DFT results

r²SCAN gives Ta2SiAs3 (space group P-4m2, #115) an atomic volume of 17 Å³ per atom.
the study of a defect (r²SCAN, against HSE06's band edges) gives Zn on P's site in beta-CdP2 (space group P43212) a defect formation energy for a midgap Fermi level, minimized over the allowed atomic chemical potentials of 1.95 eV and a mid-gap defect formation energy minimised over sites and allowed chemical potentials of 1.95 eV.